Compound  Symmetry  Case  Method  Remark  Result
[Au(C3H4N2)(OH)(H2O)2]²⁺ dissolved in water  -  square planar, singlet, ligand bound by 1 ring N, protonated at ring N; ligand, in any protonation state: pyrazole  ωB97M-V/SMD//B3LYP-D4 with no outer waters  -  HOMO level -10.406 eV; lowest unoccupied molecular orbital (LUMO) energy (state may be diffuse) -1.810 eV; solvation energy from a continuum solvent model -903.8 kJ/mol; molecular dipole moment referenced to the center of mass 7.03 D
layered hexagonal AlN alloyed with Lu (33.3% of the cation sublattice), flat layers imposed  -  εxx = εyy = +3% referred to the wurtzite phase's (0001) plane, one SQS realization, Al32Lu16N48  DFT-LDA  not checked against measurements  lattice parameter a 3.389 Å; c 4.466 Å
a-In–Ga–Zn–O with cation ratio In:Ga:Zn = 10:1:1  -  O atom (bonded to 2 In, 1 Ga and 1 Zn; 3.58 Å from the defect) at an O vacancy holding one H (charge +1; as H on metal; the missing O was bonded to 2 In, 1 Ga and 1 Zn; nearest metals In at 2.1 Å, Zn at 2.2 Å, In at 2.2 Å, Ga at 2.4 Å and In at 3.6 Å)  r2SCAN meta-GGA  such values missed their lab check; a learned potential made the glass  ¹⁷O NMR quadrupolar coupling parameter C_Q 2.97 MHz; ηQ 0.30
L12 Pd3Sn  Pm-3m  r2SCAN structure  LAK + Boltzmann transport with a constant relaxation time  the same calculation in r2SCAN missed its lab check on Hall coefficients for a constant mean free path  295 K ordinary Hall coeff. (low field, − for electrons, + for holes) 25.5 ×10⁻¹⁰ m³/C
dissociation of adsorbed CH2CCH into adsorbed CHCCH and an adsorbed H atom on Si-terminated PtSi(011) (axes b < a < c)  -  -  rev-vdW-DF2  this method missed its lab check  activation energy (Ea) relative to the adsorbed reactant state 1.04 eV
CuCl2(001) surface  -  ligand transfer Cl* + Zn(C2H5)2 → C2H5* + ZnCl(C2H5), which hands C2H5 to a top Cu atom (originally bonded to 4 Cl), simulation cell with a 1.67 nm² cross-section parallel to the surface  r2SCAN+rVV10  a lower magnetic state may exist; its electronic state is in doubt  change in zero-point energy from the adsorbed state to the transition state -0.03 eV; zero-point vibrational energy correction to the adsorption energy before reaction -0.02 eV
4H-silicon carbide  -  Cu at an interstitial site, 4H structure, charge state +1, defect density 1e20 cm^-3, orientationally averaged, electron-phonon scattering not included  PBEsol (partly with r2SCAN force constants) + T-matrix and Boltzmann transport  the same calculation in r2SCAN missed its lab check on dopants that give free carriers; the defect's scattering is probably a little low; from a small supercell, whose images affect the defect strongly  phonon thermal conductivity at 300 K with mean free paths limited to 20 nm by boundary scattering 24.8 W/(m K); phonon thermal conductivity at 300 K with mean free paths limited to 100 nm by boundary scattering 52.4 W/(m K); phonon thermal conductivity at 300 K with mean free paths limited to 1000 nm by boundary scattering 88.4 W/(m K)
Si_3≡C• defect near the interface of SiO2 on the polar faces of 4H-SiC  -  0.8 Å into the 4H-SiC from interface 2, the C face, (000-1), of 4H-SiC against SiO2, total charge 0, reaction: C-H + H2O → C-OH + H2  RPBE  one path at one site in one model; not checked against measurements  transition-state energy ETS referenced to the isolated neutral passivated dangling bond and H2O(g) 6.55 eV; relative energy of the final state (zero = neutral passivated site alone + H2O gas) 2.87 eV
gas-phase reaction Sc(OMe)3 + H2O → Sc(OH)(OMe)2 + MeOH  -  -  transition-state theory on ωB97M-V//PBE0-D3(BJ)  not checked against measurements; the saddle lies below the separated products; the reactants first form a complex; the barrier from the reactants' complex may be much higher; at the collision or kT/h limit  log10 of the reaction frequency per molecule (s⁻¹) in 100 Pa of co-reactant at 200 °C 7.0
Al(CH3)3* dissociation to Al(CH3)2* and CH3* on Al–Sc-terminated Al3Sc(111) with an adlayer of 16.4 Al atoms nm⁻²  -  1.16 nm² of surface per periodic cell  optB88-vdW//rev-vdW-DF2  the same calculation in rev-vdW-DF2 missed its lab check on clean surfaces' barriers; the surface itself rearranges; an adsorbed state may be short-lived; only an estimate, as no saddle converged; the top lies below the separated reactants or products  activation energy (Ea) relative to the adsorbed reactant state -0.01 eV
self-trapped-hole peroxide state (q = +2) in amorphous InGaZnO4 quenched at 3 K/ps  -  on atoms within a few Å of an O site at the top of the valence band, originally bonded to Ga at 1.84 Å, Ga at 1.90 Å, Zn at 1.97 Å, In at 2.22 Å, Fermi level at the conduction band minimum, against the perfect film  r2SCAN meta-GGA  a learned potential made the glass; not checked against measurements, and a related check on crystals missed; one site in one model; the holes would rather be in the valence band  defect formation energy E^f[X^q] for q = +2 3.13 eV
otherwise H-terminated Si(001)-(2×1)  -  reaction GeH4(g) → GeH3* + H* (dissociative adsorption) at the two atoms of one dimer (bare Ge and bare Ge), cell cross-section 2.36 nm² parallel to the surface  transition-state theory on rev-vdW-DF2//r2SCAN+rVV10  r2SCAN+rVV10 missed its lab check on barriers  log10 of the reaction rate per free site in s⁻¹ from the gas at 1 Torr and 400 °C 0.4; log10 of the reaction rate per free site in s⁻¹ from the gas at 1 Torr and 600 °C 1.1; log10 of the reaction rate per free site in s⁻¹ from the gas at 1 Torr and 800 °C 1.6; log10 of the reaction rate per free site in s⁻¹ from the gas at 1 Torr and 1000 °C 1.9; base-10 logarithm of the rate constant (s⁻¹) at 400 °C, with the adsorbed state as the initial state 7.8; base-10 logarithm of the rate constant (s⁻¹) at 600 °C, with the adsorbed state as the initial state 8.8
the reaction NH* → H* + N* on Mo(110) precovered with 7.1 NH per nm²  -  1.12 nm² cell  RPBE//rev-vdW-DF2  the layer rearranges into a higher form than its reference, and a lower one may exist; the layer has a lower arrangement that the search missed; the search may have missed a lower arrangement of the layer  activation energy (Ea) relative to the adsorbed reactant state 1.23 eV
trimethylsilylated α-cristobalite SiO2(101) with 2.4 OSiMe3 and 2.4 OH per nm²  -  etch step (*O)Si(CH3)3 + HF(g) + HF(g) → *OH + HF(g) + SiF(CH3)3(g) (HF breaking the last Si-O back bond, with a second HF as the proton's relay), simulation cell with a 1.63 nm² cross-section parallel to the surface  transition-state theory on r2SCAN+rVV10  this method missed its lab check on barriers; a higher saddle may lie on the way  base-10 logarithm of the forward rate constant in s⁻¹ at 25 °C, with the adsorbed state as the initial state -12.1; base-10 logarithm of the forward rate constant in s⁻¹ at 250 °C, with the adsorbed state as the initial state -1.7; base-10 logarithm of the forward rate constant in s⁻¹ at 600 °C, with the adsorbed state as the initial state 3.8
gas-phase reaction Al(C2H5)F2 → Al(CH2)F2 + CH3  -  -  rev-vdW-DF2//PBE0-D3(BJ)  not checked against measurements  heat of reaction, ΔH, at 298 K 347.0 kJ/mol
pristine β-Si3N4(0001)  -  O atom (bonded to C, and to Si of the surface) of intact adsorbed acetic acid, θ = 0.67 nm⁻²  PBEsol ΔSCF on r2SCAN+rVV10 geometries  its lab check passed, but had no case like this; the surface is metastable, as it has a lower form; at best metastable, as a reacted form is lower  O 1s BE (vs. E_vac of the adsorbate-free surface, one-point calibration to experiment) 537.45 eV
cobalt aluminide (CoAl)  Pm-3m, no. 221  unsupported nanowire of diameter 0.42 nm with its axis along [111], made, wire stoichiometry Al3Co3, 6 atoms in the 1D unit cell, temperature 300 K, axial current flow  RPBE on rescaled PBEsol geometries  not checked against measurements  Sharvin conductance 3.50 G₀; G_ballistic/A 1.90 ×10¹⁵ S/m²; Sharvin conductance per unit area relative to the bulk value 4.50; conductivity ratio σ/σ_bulk assuming equal, constant relaxation times 5.21; ratio of majority-spin to total ballistic conductance 43 %
Mo3Al  Pm-3n  free-standing 0.6 nm diameter [111] nanowire, 16 atoms per repeat, as Al4Mo12  r2SCAN meta-GGA  magnetic here, unlike the bulk, perhaps spuriously  mean bond-length relaxation (d_relaxed − d_ideal)/d_ideal from the ideal cut -3.7 %; largest center-to-center distance between atoms across the nanowire 5.0 Å
wurtzite AlN with La on 33.3% of the cation sites  -  (0001) film at -1% biaxial strain, one quasi-random Al32La16N48 cell  r2SCAN+rVV10  not checked against measurements  lattice parameter a 3.344 Å; c 5.447 Å
clean TiSi2(001) with the C54 structure  -  reaction Mo(MeCp)(CO)2(NO) → Mo(MeCp)(CO)2* + NO* (Mo(MeCp)(CO)2(NO) = dicarbonyl(methylcyclopentadienyl)(nitrosyl)molybdenum), 10 Pa gas pressure, 1.57 nm² cell  transition-state theory on rev-vdW-DF2//r2SCAN+rVV10  this method missed its lab check on sticking probabilities; from a constrained structure, not a true saddle; the adsorbed molecule has a nearly broken bond; the slab has a lower form; with estimated vibrations  log10(k/s⁻¹) from the adsorbed state at 250 °C 10.7
a-In–Ga–Zn–O with cation ratio In:Ga:Zn = 2:1:3  -  O atom (bonded to 2 In and 2 Zn; 2.77 Å from the defect) at an O vacancy (charge 0; the missing O was bonded to 2 In and 1 Zn; nearest metals Zn at 1.7 Å, In at 1.9 Å, In at 2.1 Å, In at 3.3 Å and Zn at 3.5 Å)  r2SCAN meta-GGA  not checked against measurements; a learned potential made the glass; it may ionize in a larger cell; with the core hole its sign may differ  O 1s XPS binding energy shift (initial-state approximation) referenced to the mean of all O sites in the defect-free film 0.03 eV; initial-state chemical shift of the O 1s XPS binding energy from the same atom's defect-free value 0.19 eV
Si(100)-(2×1) with the dangling bond of every dimer atom saturated by one H  -  Br atom (in Br3Hf; bonded to Hf; one of 3 alike) of the adsorbed product of the step Si-H* + HfBr4 → Si-HfBr3* + HBr, θ = 0.85 nm⁻²  HSE06 ΔSCF on r2SCAN+rVV10 geometries  not checked against measurements; the product may have lower forms  ΔEB(Br 3d5/2) relative to Hf-bonded Br in HfBr4 gas -1.51 eV
reaction SiH* → H* + Si* on Si-terminated hexagonal MoSi2(10-11)  -  -  harmonic transition-state theory on r2SCAN+rVV10//rev-vdW-DF2  the same calculation in rev-vdW-DF2 missed its lab check on barriers  log₁₀ of the forward rate constant kf (s⁻¹) at 200 °C 6.1; log₁₀ of the forward rate constant kf (s⁻¹) at 300 °C 7.4; log₁₀ of the forward rate constant kf (s⁻¹) at 400 °C 8.2; log10(k_rev/s⁻¹) at 300 °C, per site at unit coverages 5.0
ZB indium phosphide  -  substitutional Nb on the In site, net charge +2 e  HSE06 hybrid DFT  from a small supercell, whose images affect the defect strongly  shortest Nb–P distance around Nb (×4) 2.41 Å; stretching force constant between niobium and each of its 4 nearest phosphorus atoms 8.7 eV/Å²